Simulation summary

## Cl₄CsRb₂Tl in I4/mmm
DFT-LDA results
remark: doubtful: it includes the strain energy of another functional's geometry
formation energy referenced to the I4/mmm phases of Rb₃TlCl₄ and Cs₃TlCl₄: -0.905 meV atom⁻¹

## Cl₄Cs₂RbTl in I4/mmm
r²SCAN results
remark: doubtful: the cell and its end members may not have kept one structure
formation energy referenced to the I4/mmm phases of Rb₃TlCl₄ and Cs₃TlCl₄: 12.11 meV atom⁻¹